DFT-PBEsol predicts that the (10-10) surface of 211 MAX phase Nb2AlC (t_film = 13.4 Å) has a near-Fermi-level density of states (DOS, window half-width ≈ 0.2 eV) of 0.530 states/eV per atom.
HSEsol predicts that a two-dimensional structure of molybdenum(IV) sulfide has an EA of 4.24 eV.
PET-OMat-S (machine-learned potential) predicts that Au substituting for Ag in MgAg (P4/mmm) (under +1.5% of biaxial strain in the (001) plane, 1 in 16) has an energy of substitution of -0.78 eV.
PBE+D3(BJ) predicts that WMoS4 (Cm) has a volume of 17.3 A^3/atom.
DFT (r2SCAN) predicts that a Zr-on-Hf substitution (Zr_Hf) (site 1 of 3) in tetragonal Hf5TiN6 (P4/mmm) (with 20% zirconium) (remark: doubtful) has a volume change per atom of 0.875 %.
DFT-PBE predicts that the (100) surface of marcasite-type ruthenium diantimonide (t_film = 6.0 Å) has an E_surf of 1.59 J m⁻².
vdW-DF-cx predicts that a Se-on-S substitution (Se_S) in a sheet of tungsten disulphide (substitution level 1/24) (remark: doubtful) has an ionization potential of 5.74 eV.
DFT-PBE gives the (110) surface of osbornite (titanium mononitride) (t_film = 9.0 Å) a mean nearest-neighbour distance of 2.051 Å, a film thickness (nucleus to nucleus) of 7.454 Å and a minimum distance between any two atoms of 1.995 Å.
PBE0@PBE predicts that a two-dimensional structure of trigonal ordered Hf0.75Zr0.25S2 (P-3m1) (1-layer) has an ionization potential of 7.26 eV.
DFT-PBEsol gives a two-dimensional structure of MnAsS3 (remark: not the ground state) a mean nearest-neighbour distance of 2.321 Å, a vertical distance between the top and bottom atoms of 2.736 Å, a unit cell dimension a of 6.038 Å and a mean separation ⟨d⟩ between arsenic and its 4 closest neighbors of 2.437 Å.
DFT-PBEsol predicts that zinc blende Si0.5Ge0.5 (F-43m) has a volume of 21.2 A^3/atom.
HSE06@PBE predicts that a sheet of 3R-ZrCl2 (R3m) (5 layers) (remark: doubtful) has an EA of 2.69 eV.
DFT (r2SCAN) predicts that the (010) surface of orthorhombic HfTiC (Cmmm) (t_film = 11.5 Å) has an E_surf of 2.69 J m⁻².
DFT-PBEsol predicts that the (10-10) surface of hexagonal titanium(II) selenide (P63/mmc) (t_film = 5.8 Å) (remark: doubtful) has a near-Fermi-level density of states (DOS, window half-width ≈ 0.2 eV) of 0.562 states/eV per atom.
CHGNet 0.3.0 (machine-learned potential) predicts that the (100) surface of orthorhombic PtNiSi2 (Pmn21) (t_film = 5.3 Å) has an E_surf of 0.95 J m⁻².
PET-MAD-S 1.6+D3(BJ) (machine-learned potential) predicts that 1T-SnSSe has a volume of 24.4 A^3/atom.